Computed values

Y4CN [Imma] by r²SCAN => density of states within about 0.4 eV of the Fermi level 0.723 states/eV per atom